DFT results

[r2SCAN+rVV10] α-cristobalite SiO2(101) terminated by 4.9 non-geminal single silanol groups per nm², reaction O-H* + Cr(acac)3 → O-Cr(acac)2* + Hacac (first ligand exchange), 1.63 nm² cell (remark: the saddle may be that of another motion): zero-point vibrational energy (ZPVE) correction to the barrier height, measured from the adsorbed state = -0.02 eV